Calculated properties

Q: What does PBE give for trigonal WNb2C3 (space group P-3m1, no. 164) (at 7.5 GPa)?
A: The volume change is -2.204 %.

Q: What does PBEsol give for tetragonal YAl7N8 (space group P4/mmm, no. 123) (at 4.5 GPa)?
A: The volume change is -1.893 %.

Task: estimate the PBEsol result for trigonal MgSnPbBr6 (space group P312, no. 149) (at 8 GPa).
Answer: volume change -15.59 %

Q: What does PBE give for tetragonal PbTiO3 (space group I4/mcm, no. 140) (at 4 GPa)?
A: The volume change is -2.194 %.

Task: estimate the rev-vdW-DF2 result for PbZrNAs (space group P3m1) (at 1 GPa).
Answer: volume change -1.532 %

Q: What does PBE give for hexagonal CoBC (space group P-6m2, no. 187) (at 6 GPa)?
A: The volume change is -2.772 %.

Task: estimate the PBE result for trigonal SiGe (space group P3m1, no. 156) (at 2 GPa).
Answer: volume change -2.493 %

Task: estimate the PBE result for AgInTe2 (space group P-4m2) (at 1.5 GPa).
Answer: volume change -3.562 %

Q: What does r2SCAN give for Ba2CuSe3 (space group P-6) (at 3 GPa)?
A: The volume change is -9.194 %.

Task: estimate the LDA result for Mg2CdZnO4 (space group P3m1) (at 6 GPa).
Answer: volume change -4.117 %

Q: What does PBEsol give for rhombohedral GeSi3C4 (space group R3m, no. 160) (at 10 GPa)?
A: The volume change is -5.242 %.

Q: What does PBEsol give for SrTi2GeO6 (space group P4/mmm) (at 6 GPa)?
A: The volume change is -2.901 %.